(110) CsCl-type HgLi surface, film thickness 11.5 Å by WC (remark: doubtful: it includes the strain energy of another functional's geometry) -> surface energy σ 0.66 J/m²
(010) orthorhombic tungsten diphosphide surface, film thickness 22.3 Å by BLYP -> work function Φ 4.60 eV
AlGaO3 (R3m), 2D form, thickness of 3 layers by rev-vdW-DF2 -> energy of cleavage 1.03 J/m²
CNTaTi (R3m), Bi dopant on a Ta site, sublattice concentration 1/7 by r²SCAN+D3(BJ)-ATM -> ΔE_sub 7.55 eV
Mo4W3 (C2/m) by PBE -> minimum interatomic distance 2.739 angstrom
Cd4Mg4S4Se3Te (Imm2) by r²SCAN+rVV10 -> directional harmonic mean hole mass ⟨1/m_h*⟩⁻¹ 0.446 mₑ
O9ReW2 (P-3m1) by MACE-MPA-0 (machine-learned potential) -> isotropic aggregate V_S 4.030 km/s, Debye temperature (elastic) 552.3 K
Cl2CsISn (P4/mmm) by r²SCAN -> electron effective mass 0.09 mₑ
PbSb2Te4, Ag dopant on a Pb site in a sheet, sublattice concentration 1/4 by PBEsol -> computed largest E_g near the Fermi energy 0.722 eV, computed energy separation between the highest filled and lowest empty states 0.000 eV
In2AlP2As (P3m1), neutral Al-on-As antisite, 24-atom cell, from the pure elements by r²SCAN (remark: doubtful: it includes the strain energy of another functional's geometry) -> E_form 2.24 eV
InN3ScY (P3m1), neutral native N interstitial, calculated in a cell of 24 atoms by PBEsol -> maximum atomic displacement in the host lattice 0.586 angstrom
(10-10) B4 magnesium oxide surface, film thickness 5.7 Å by HSE06 -> CBM depth below vacuum 2.27 eV [experimental value: MgO (Fm-3m): electron affinity 0.85 eV]
(010) Sb4Se3Te3 surface (C2/m), film thickness 4.2 Å by LDA -> ionization potential (IP) 5.26 eV
HfMoN2 (P-6m2) by PBE -> lattice constant a 2.958 angstrom, c 5.827 angstrom, ρ 11.37 g cm⁻³, mean NN distance 2.209 angstrom, minimum interatomic distance 2.172 angstrom
YLuCl6, S substituting for Cl in a sheet, 1 in 24 by PBEsol -> CBM depth below vacuum 6.61 eV
(100) silver indium selenide surface (P4/nmm), film thickness 5.9 Å by r²SCAN -> work function Φ 4.88 eV